Simulation summary

1. RhAs (P63/mmc), on the lattice of RhSb: MACE-MPA-0 (machine-learned potential) softest optical mode frequency at q = 0 (negative if unstable) -59.58 1/cm
2. La2SeO5 (Aem2), at 2 GPa: DFT-r2SCAN calculated minimum vertical band gap 3.849 eV